We ran MACE-MPA-0 (machine-learned potential) on hexagonal intermetallic HgScAu (space group P63/mmc) and found that its cell volume per atom is 20.5 Å3/atom.